First-principles data

Compound & Space group & Functional & Result \\
\hline
BaSrAuN (barium strontium gold nitride) & Cmcm & r2SCAN+rVV10 & barium phonon band centre 90 cm-1; strontium phonon band centre 133 cm-1; gold phonon band centre 48 cm-1; nitrogen phonon band centre 296 cm-1 \\
N2 O1 Zr2 & I4/mmm & DFT (r2SCAN) & zirconium phonon band centre 241 cm-1; oxygen phonon band centre 356 cm-1; nitrogen phonon band centre 523 cm-1 \\
Nd₃GaO₆ (neodymium gallium oxide) & Cmc2₁ & DFT (r2SCAN) & neodymium phonon band centre 145 cm-1; gallium phonon band centre 247 cm-1; oxygen phonon band centre 403 cm-1 \\
KFe₂S₃ (potassium iron sulfide) & Cmcm & DFT (r2SCAN) & potassium phonon band centre 75 cm-1; iron phonon band centre 212 cm-1; sulfur phonon band centre 233 cm-1 \\
Ca₂CuRh₃O₈ (calcium copper rhodium oxide) & Cm & DFT (r2SCAN) & calcium phonon band centre 229 cm-1; copper phonon band centre 171 cm-1; rhodium phonon band centre 250 cm-1; oxygen phonon band centre 451 cm-1 \\
MgAl2Te4 & I-42m & r2SCAN+rVV10 & magnesium phonon band centre 234 cm-1; aluminum phonon band centre 275 cm-1; tellurium phonon band centre 100 cm-1 \\
Ga5 P3 S1 Te2 & Pmm2 & DFT (r2SCAN) & gallium phonon band centre 173 cm-1; phosphorus phonon band centre 307 cm-1; tellurium phonon band centre 118 cm-1; sulfur phonon band centre 226 cm-1 \\
As2 Ca4 Te1 & Fd3̄m & r2SCAN+rVV10 & calcium phonon band centre 171 cm-1; arsenic phonon band centre 137 cm-1; tellurium phonon band centre 79 cm-1 \\
ZnMnTe₂ (zinc manganese telluride) & P4̄m2 & r2SCAN+rVV10 & zinc phonon band centre 135 cm-1; manganese phonon band centre 161 cm-1; tellurium phonon band centre 108 cm-1 \\
BaLaCuSe2S & Cmcm & r2SCAN+rVV10 & barium phonon band centre 84 cm-1; lanthanum phonon band centre 118 cm-1; copper phonon band centre 100 cm-1; selenium phonon band centre 133 cm-1; sulfur phonon band centre 220 cm-1 \\
Rb2LiFeF6 & Fm-3m & r2SCAN+U & rubidium phonon band centre 103 cm-1; lithium phonon band centre 235 cm-1; iron phonon band centre 277 cm-1; fluorine phonon band centre 263 cm-1 \\
antipovite (Cu₅O₂(PO₄)₂) & - & DFT (r2SCAN) & copper phonon band centre 195 cm-1; phosphorus phonon band centre 625 cm-1; oxygen phonon band centre 502 cm-1 \\
Sr3CuFe2O8 & Pmm2 & r2SCAN+U & strontium phonon band centre 136 cm-1; copper phonon band centre 235 cm-1; iron phonon band centre 282 cm-1; oxygen phonon band centre 343 cm-1 \\
H1 Rb1 S1 & P2₁/m & r2SCAN+rVV10 & rubidium phonon band centre 70 cm-1; hydrogen phonon band centre 1088 cm-1; sulfur phonon band centre 142 cm-1 \\
As1 P3 & Cm & r2SCAN+rVV10 & arsenic phonon band centre 163 cm-1; phosphorus phonon band centre 283 cm-1 \\
C3 Eu1 Na3 O9 & Ama2 & DFT (r2SCAN) & sodium phonon band centre 181 cm-1; europium phonon band centre 135 cm-1; carbon phonon band centre 1001 cm-1; oxygen phonon band centre 491 cm-1 \\
Co2FeS4 & Fd-3m & DFT (r2SCAN) & cobalt phonon band centre 246 cm-1; iron phonon band centre 191 cm-1; sulfur phonon band centre 291 cm-1 \\
Ba1 O1 Te1 Zn1 & P6₃mc & r2SCAN+rVV10 & barium phonon band centre 98 cm-1; zinc phonon band centre 148 cm-1; oxygen phonon band centre 348 cm-1; tellurium phonon band centre 104 cm-1 \\
Cd2TeS & R3m & r2SCAN+rVV10 & cadmium phonon band centre 97 cm-1; tellurium phonon band centre 112 cm-1; sulfur phonon band centre 226 cm-1 \\
Cu₂MgO₄ (copper magnesium oxide) & R3m & DFT (r2SCAN) & copper phonon band centre 243 cm-1; magnesium phonon band centre 352 cm-1; oxygen phonon band centre 424 cm-1 \\
BaLu₂O₄ (barium lutetium oxide) & Fd3̄m & DFT (r2SCAN) & barium phonon band centre 116 cm-1; lutetium phonon band centre 131 cm-1; oxygen phonon band centre 382 cm-1 \\
Ca-Mg-Pd compound Ca₂MgPd₂ & Immm & DFT (r2SCAN) & calcium phonon band centre 155 cm-1; magnesium phonon band centre 222 cm-1; palladium phonon band centre 94 cm-1 \\
BaAl(BO3)F2 & P63/m & DFT (r2SCAN) & barium phonon band centre 95 cm-1; aluminum phonon band centre 464 cm-1; boron phonon band centre 915 cm-1; oxygen phonon band centre 530 cm-1; fluorine phonon band centre 279 cm-1 \\
CaV(BO3)2 & P-1 & r2SCAN+U & calcium phonon band centre 202 cm-1; vanadium phonon band centre 317 cm-1; boron phonon band centre 879 cm-1; oxygen phonon band centre 501 cm-1 \\
Li₃SrMnN₃ (lithium strontium manganese nitride) & R3̄ & DFT (r2SCAN) & lithium phonon band centre 419 cm-1; strontium phonon band centre 134 cm-1; manganese phonon band centre 318 cm-1; nitrogen phonon band centre 453 cm-1 \\
CoGaCrO4 & P4122 & r2SCAN+U & cobalt phonon band centre 214 cm-1; gallium phonon band centre 236 cm-1; chromium phonon band centre 328 cm-1; oxygen phonon band centre 482 cm-1 \\
O2 Sm2 Te1 & I4/mmm & DFT (r2SCAN) & samarium phonon band centre 135 cm-1; oxygen phonon band centre 420 cm-1; tellurium phonon band centre 84 cm-1 \\
C1 F1 K1 Mn1 O3 & P6̄c2 & r2SCAN+U & potassium phonon band centre 131 cm-1; manganese phonon band centre 194 cm-1; carbon phonon band centre 1009 cm-1; oxygen phonon band centre 499 cm-1; fluorine phonon band centre 210 cm-1 \\
HfSnO4 & Cmmm & DFT (r2SCAN) & hafnium phonon band centre 159 cm-1; tin phonon band centre 214 cm-1; oxygen phonon band centre 456 cm-1 \\
Cs₂AgAuCl₆ (cesium silver gold chloride) & I4/mmm & r2SCAN+rVV10 & cesium phonon band centre 50 cm-1; silver phonon band centre 101 cm-1; gold phonon band centre 111 cm-1; chlorine phonon band centre 155 cm-1 \\
FrNiCoF₆ (francium nickel cobalt fluoride) & Imma & r2SCAN+U & francium phonon band centre 40 cm-1; nickel phonon band centre 239 cm-1; cobalt phonon band centre 281 cm-1; fluorine phonon band centre 281 cm-1 \\
Bi₂FeAlO₆ (bismuth iron aluminum oxide) & R3 & r2SCAN+U & bismuth phonon band centre 99 cm-1; iron phonon band centre 252 cm-1; aluminum phonon band centre 389 cm-1; oxygen phonon band centre 404 cm-1 \\